Q: What does r2SCAN give for hcp-Ru symmetric tilt GB, GB plane (22-43), tilt axis [1-100] (remark: not checked against measurements; the work of separation may be too high; may not be converged)?
A: The separation energy is 4.90 J/m².

Q: What does RPBE give for the Σ87 (11 -7 2)[11-2] symmetric tilt grain boundary in bcc W (remark: not checked against measurements)?
A: The separation energy is 4.26 J/m².

Q: What does RPBE give for the Σ13 (320)[001] symmetric tilt grain boundary in fluorite CoSi2 (remark: not checked against measurements; may include another fault beside the boundary; a lower structure may exist; may depend on the cell's size)?
A: The separation energy is 2.36 J/m².

Q: What does RPBE give for the Σ33 [1-10](225) symmetrical tilt grain boundary in face-centered cubic aluminum (remark: not checked against measurements; a lower structure may exist; the work of separation may be too high; may not be converged; the cut leaves faces that lie above the crystal's plain ones; may depend on the cell's size)?
A: The separation energy is 1.51 J/m².